Simulation summary

Q: What does r²SCAN give for the (010) surface plane of Ti3AlGeSi4 (Cmcm)?
A: The adsorption energy of H by r2SCAN is -0.10 eV.

Q: What does r²SCAN give for LiMg2AlTe4 (I-4)?
A: The volume is 31.8 Å³ per atom.

Task: estimate the r2SCAN+rVV10 result for RbAsS6 (Pc).
Answer: volume 27.8 Å³ per atom

Task: estimate the r²SCAN result for Mg15NiSi16As32 (P2).
Answer: density 3.66 g/cm³, energy above competing phases 20 meV/atom and cohesive energy 3.47 eV/atom